According to DFT-HSE06, the (100) face of Nb₈Mn in I4/mmm, tetragonal (t_film = 4.8 Å) (remark: doubtful: it includes the strain energy of another functional's geometry) has a surface formation energy of 2.49 J/m².

At the r2SCAN+D3(BJ)-ATM level, the (100) face of ordered In₀.₈Ga₀.₂As in I4̄m2, tetragonal (t_film = 8.5 Å) (remark: doubtful: it includes the strain energy of another functional's geometry) shows a surface formation energy of 0.68 J/m².

According to SevenNet-0 (machine-learned potential), the (110) face of Ag₂Cu₇ in I4/mmm, tetragonal (t_film = 7.7 Å) has a surface formation energy of 1.21 J/m².

At the DFT-PBEsol level, the (101̄1) face of BaCa₂Mg₂Sn₂ in R3̄m, rhombohedral (t_film = 13.0 Å) shows a surface formation energy of 0.80 J/m².

At the PET-OMat-S (machine-learned potential) level, the (112̄0) face of FePt₂Ni₂ in R3m, rhombohedral (t_film = 5.3 Å) shows a surface formation energy of 2.20 J/m².

At the DFT-PBEsol level, the (101̄0) face of Y₆PdBi₂ in P6̄2m, hexagonal (t_film = 7.2 Å) shows a surface formation energy of 0.98 J/m².

At the SG4 level, the (112̄0) face of Pb₃SnS₃Se in R3m, rhombohedral (t_film = 10.4 Å) (remark: doubtful: it includes the strain energy of another functional's geometry) shows a surface formation energy of 0.40 J/m².

At the DFT-r2SCAN level, the (101) surface of Sc4Zn in I4/mmm (6.4 Å film) shows a surface formation energy of 1.39 J/m².

According to PET-OMat-S (machine-learned potential), the (100) surface of Co3Si in I4/mmm (5.3 Å film) has a surface formation energy of 2.37 J/m².

According to HSEsol, the (110) face of chalcopyrite In₀.₅Ga₀.₅As (t_film = 10.4 Å) (remark: doubtful: it includes the strain energy of another functional's geometry) has a surface formation energy of 0.68 J/m².

According to PET-OMAD-S (machine-learned potential), the (112̄0) face of MgGeSb₂ in P3m1, trigonal (t_film = 6.6 Å) has a surface formation energy of 0.32 J/m².

According to r2SCAN+SOC, the (110) face of La₃Pd in Cmcm, orthorhombic (t_film = 11.0 Å) has a surface formation energy of 0.93 J/m².